Task: estimate the DFT (r2SCAN) result for the lanthanum indium aluminum germanide La3In3AlGe2 (space group P-62m).
Answer: wavelength of the reflectance dip 630 nm and reflectance at the local minimum of the reflection spectrum 52 %

Q: What does r²SCAN+rVV10 give for the sodium strontium bismuth oxide NaSr2BiO (space group P4/mmm)?
A: The enthalpy of formation is -1.7 eV atom⁻¹.